Simulation summary

DFT-r2SCAN predicts that neutral Cu_Ga (3-fold site) in Zr2Cu2Ga3 in P21/m (28 atoms per supercell) has a D(E) averaged from about 0.4 eV below to about 0.4 eV above E_F of 0.476 states/eV per atom.